Calculated properties

With r2SCAN+rVV10, we obtain for BiTaO$_4$(010) (Pnna)/BeSe(110) (F$\bar{4}$3m) a work of separation per unit area of 0.299 J/m², a closest atomic contact across the interface of 3.24 Å and an interface dipole (ID) of -0.620 eV.

Calculations on MoS$_2$(0001) (R3m)/MoSe$_2$(0001) (P6$_3$/mmc), lattice match 2 with r2SCAN+rVV10 yield a work of separation per unit area of 0.311 J/m², a closest atomic contact across the interface of 3.46 Å and an interface dipole (ID) of 0.172 eV.

With r2SCAN+rVV10, we obtain for F-43m InAs(100) on P-3m1 SnS2(0001) a work of separation per unit area of 0.275 J/m², a closest atomic contact across the interface of 2.85 Å and an interface dipole (ID) of -0.347 eV.

With r2SCAN+rVV10, we obtain for CaO$_2$H$_2$(0001) (P$\bar{3}$m1)/ZnO(10$\bar{1}$0) (P6$_3$mc) a work of separation per unit area of 0.876 J/m², a closest atomic contact across the interface of 1.52 Å and an interface dipole (ID) of -2.76 eV.

With r2SCAN+rVV10, we obtain for I-42d MgGeP2(001) on Pnma YCuS2(100) a work of separation per unit area of 0.767 J/m², a closest atomic contact across the interface of 2.45 Å and an interface dipole (ID) of -0.0327 eV.

Calculations on I4/mmm ZrH2(101) on P-4m2 Si3Ge(210) [diamond structure (310)] with r2SCAN+rVV10 (remark: this method failed a lab check: work of separation) yield a work of separation per unit area of 1.85 J/m².

Calculations on GaAs(110) (F$\bar{4}$3m)/XeF$_4$(10$\bar{2}$) (P2$_1$/c) with r2SCAN+rVV10 yield a work of separation per unit area of 2.70 J/m², a closest atomic contact across the interface of 1.73 Å and an interface dipole (ID) of -3.33 eV.

Calculations on SnS$_2$(0001) (P$\bar{3}$m1)/Bi$_2$Ti$_4$O$_{11}$(20$\bar{1}$) (C2/c) with r2SCAN+rVV10 yield a work of separation per unit area of 0.280 J/m², a closest atomic contact across the interface of 2.81 Å and an interface dipole (ID) of -0.0161 eV.

Calculations on In(101) (I4/mmm)/PtGe$_2$(110) (Pnnm) with r2SCAN+rVV10 yield a work of separation per unit area of 1.23 J/m², a closest atomic contact across the interface of 2.72 Å and a contact potential difference of -0.504 eV.

With r2SCAN+rVV10, we obtain for BaMg$_2$P$_2$(10$\bar{1}$1) (P$\bar{3}$m1)/CuInS$_2$(103) (I$\bar{4}$2d) a work of separation per unit area of 0.982 J/m², a closest atomic contact across the interface of 2.23 Å and an interface dipole (ID) of -2.79 eV.

With r2SCAN+rVV10, we obtain for Ag(100) (Fm$\bar{3}$m)/CsH(100) (Fm$\bar{3}$m) (remark: this method failed a lab check: work of separation) a work of separation per unit area of 0.516 J/m².

With r2SCAN+rVV10, we obtain for Im-3m Nb(110) on F-43m AlAs(110) (remark: this method failed a lab check: work of separation) a work of separation per unit area of 2.47 J/m².

With r2SCAN+rVV10, we obtain for Pm-3m TiIr3(111) on R-3 MgPSe3(0001) (remark: this method failed a lab check: work of separation) a work of separation per unit area of 1.71 J/m².

With r2SCAN+rVV10, we obtain for P63/mmc Zr(0001) on P-3m1 BaMg2As2(0001) (remark: this method failed a lab check: work of separation) a work of separation per unit area of 1.67 J/m².

With r2SCAN+rVV10, we obtain for GdNbO$_4$(010) (C2/c)/HfO$_2$(100) (P4$_2$/nmc) a work of separation per unit area of 1.61 J/m², a closest atomic contact across the interface of 2.16 Å and an interface dipole (ID) of 0.325 eV.

Calculations on CaCd$_2$Sb$_2$(0001) (P$\bar{3}$m1)/BaSnO$_3$(110) (Pm$\bar{3}$m) with r2SCAN+rVV10 yield a work of separation per unit area of 0.823 J/m², a closest atomic contact across the interface of 2.20 Å and an interface dipole (ID) of -0.183 eV.

Calculations on BeSe(110) (F$\bar{4}$3m)/BaTiO$_3$(100) (P4mm) with r2SCAN+rVV10 yield a work of separation per unit area of 0.551 J/m², a closest atomic contact across the interface of 1.49 Å and an interface dipole (ID) of 0.544 eV.

With r2SCAN+rVV10, we obtain for R-3m LaCuO2(01-12) on F-43m InP(100) a work of separation per unit area of 0.898 J/m², a closest atomic contact across the interface of 2.20 Å and an interface dipole (ID) of -1.22 eV.

With r2SCAN+rVV10, we obtain for K$_2$MgH$_4$(001) (I4/mmm)/AlP(110) (F$\bar{4}$3m) a work of separation per unit area of 0.586 J/m², a closest atomic contact across the interface of 1.62 Å and an interface dipole (ID) of -2.74 eV.

With r2SCAN+rVV10, we obtain for a W(110)/ZnO(10$\bar{1}$0) stack (remark: this method failed a lab check: a work of adhesion's change between two substrates) an interface separation energy of 2.36 J/m², an adhesion work (no more than twice the surface energy of the metal) of 2.36 J/m² and a Young's contact angle of 113 deg.

Calculations on F-43m GaAs(110) on Pnma MoO3(100) with r2SCAN+rVV10 yield a work of separation per unit area of 0.440 J/m², a closest atomic contact across the interface of 1.99 Å and an interface dipole (ID) of -1.45 eV.

With r2SCAN+rVV10, we obtain for Li(100) (Im$\bar{3}$m)/Ca$_3$SnO(100) (Pm$\bar{3}$m), lattice match 2 (remark: this method failed a lab check: work of separation) a work of separation per unit area of 1.17 J/m².

Calculations on CoPt(100) (P4/mmm)/HfO$_2$(001) (P4$_2$/nmc), lattice match 2 with r2SCAN+rVV10 (remark: this method failed a lab check: work of separation) yield a work of separation per unit area of 1.59 J/m².

Calculations on BeS(111)B (F$\bar{4}$3m)/WSe$_2$(0001) (P6$_3$/mmc) with r2SCAN+rVV10 yield a work of separation per unit area of 0.551 J/m², a closest atomic contact across the interface of 2.26 Å and an interface dipole (ID) of 1.24 eV.